[r²SCAN] NbSi2 (niobium disilicide) in #63: energy of formation = -0.40 eV/atom; vs experiment: NbSi2 (P6222): formation enthalpy -32.1 kcal/mol, or -0.464 eV/atom (298 K)
[r²SCAN] chalcopyrite BeCN2: shear modulus = 308 GPa, Young's modulus = 706 GPa
[r2SCAN+rVV10] BaB2S in P4/mmm: density = 4.18 g/cm³, energy above competing phases = 36 meV/atom, cohesive energy = 5.70 eV/atom
[r2SCAN+rVV10] ZnTiN2 in P21: shear modulus = 59 GPa, Young's modulus = 159 GPa
[r2SCAN+D4] ErCl2 (erbium dichloride) in #194, (0001) surface: surface energy = 0.08 J/m2
[HSE06] Zn5O10P2 in #122: calculated band gap = 4.24 eV
[r2SCAN+rVV10] Cd35HgTe28Se8 in #115, silver interstitial (remark: may include the filling of a band): binding energy of one added Ag atom = 0.22 eV
[r²SCAN] Zr3Sr4N5 in #166: surface energy of the lowest termination of the easiest face = 0.69 J/m², work function of the lowest termination of the easiest face = 3.72 eV
[r²SCAN] Ti2FeZn2 in I4/mmm: bulk modulus = 118 GPa
[HSE06+D3] SbAsTeSe2 in #14: net moment = 0.00 μB/atom
[r²SCAN] Al5Mg19Ba6 in #216: density = 2.76 g/cm³, cohesive energy = 2.15 eV/atom, states at Fermi level = 0.497 per eV per atom
[r²SCAN] In3ZnPd4 in #123: adsorption energy of CH3 by r2SCAN = 1.04 eV
[r²SCAN] CoThC in #131: largest atomic moment = 0.83 μB, magnetisation = 0.00 T, size of the spin polarisation at Fermi level = 0.00 %, lead of parallel spins over the best other order = -13 meV per magnetic atom
[HSE06] scheelite-type strontium tungstate: calculated band gap = 6.06 eV
[r²SCAN] In8ZrRu(BO3)10 in P1: energy of formation = -2.31 eV/atom
[derived from a search for surface states (r2SCAN)] Be4TeS3 in #26 (remark: may differ on a face or cut of like energy): share of the crystal's semilocal gap that the face keeps = 93 %
[r²SCAN] AlZr3C in #221: net moment = 0.00 μB/atom
[r²SCAN] Hg8Ni8Mn4W in #83 (remark: the magnetic order is undecided): largest atomic moment = 3.43 μB, magnetisation = 0.53 T, size of the spin polarisation at Fermi level = 17 %, lead of parallel spins over the best other order = 3 meV per magnetic atom
[HSE06] MgEr6Ge2S14 in #143 (remark: 4f levels left out): calculated band gap = 3.03 eV
[r²SCAN] Mo4Cs5AsO16 in #1: density = 4.02 g/cm³, energy above competing phases = 50 meV/atom, cohesive energy = 4.97 eV/atom
[r²SCAN] Sc3CoSb2 in Pnma: volume = 21.3 Å³/atom
[r2SCAN+rVV10] Ra2N in #186: volume = 38.1 Å³/atom
[r2SCAN+rVV10] W2TeSe3 in #6 (remark: another defect is cheaper): energy of the cheapest swap of two unlike atoms = 6.32 eV
[r²SCAN] Bi6NiLa12Se5 in #12: bulk modulus = 57 GPa
[r2SCAN+rVV10] Sr4As2Te in #122, (100) surface: surface energy = 0.73 J/m2
[r²SCAN] Sn3Y5 in #193, (11-22) surface: work function = 3.54 eV
[r²SCAN] In4B9N13 in #164: net moment = 0.00 μB/atom
[G0W0 from r2SCAN (with r2SCAN's spin-orbit coupling added)] cadmium metagermanate ilmenite: calculated least direct gap by G0W0 with spin-orbit coupling = 3.91 eV, calculated excess of the least direct gap over the band gap by G0W0 with spin-orbit coupling = 0.17 eV
[r2SCANh] HfAgCsTe3 in #63: calculated least direct gap = 0.55 eV, density = 6.54 g/cm³, energy above competing phases = 48 meV/atom
[r²SCAN] V2Al6ScBe2CsO18 in #166: density = 3.51 g/cm³, energy above competing phases = 91 meV/atom, cohesive energy = 6.17 eV/atom
[r²SCAN] PbTa7O19 in P-6c2: net moment = 0.00 μB/atom
[r²SCAN] Ge3B7As3N7 in #147, (0001) surface: ionization energy = 5.46 eV